Crystal & Space group & System & Functional & Result \\
\hline
IrAlO4 & Pmmm & Pmmm order with 0% unlike pairs & DFT-PBEsol & N(E) within ~0.4 eV of E$_{F}$ 0.434 states/eV per atom; near-E$_{F}$ spin polarization 1.64 %; largest atomic spin magnetic moment 0.136 Bohr magnetons; energy per atom referenced to the I41md atomic arrangement 119.3 meV/atom \\
Ba$_{3}$Sr$_{2}$CaPd$_{3}$Ag$_{3}$ & C2, #5 & +2% biaxial strain parallel to (100) & r²SCAN+rVV10 & N(E) within ~0.4 eV of E$_{F}$ 0.484 states/eV per atom; strain energy E$_{s}$ 4.733 meV/atom; average in-plane normal stress (+ tensile, − compressive) 1.215 GPa \\